Calculated properties

| Crystal | Case | Functional | Ir···C separation in the bond undergoing cleavage [Å] | MBO of the breaking Ir–C bond | H···N separation in the bond undergoing cleavage [Å] | MBO of the breaking H–N bond | r_Ir–N (forming bond) [Å] | Mayer bond order of the incipient Ir···N bond |
|---|---|---|---|---|---|---|---|---|
| transition state of the gas-phase protolysis Ir(MeCp)(cod) + N2H4 → Ir(NH2NH)(cod) + MeCpH | singlet path; MeCpH: 1-methylcyclopentadiene, cod: 1,5-cyclooctadiene | ωB97X-D3(BJ) | 2.28 | 0.91 | 1.58 | 0.20 | 2.05 | 0.74 |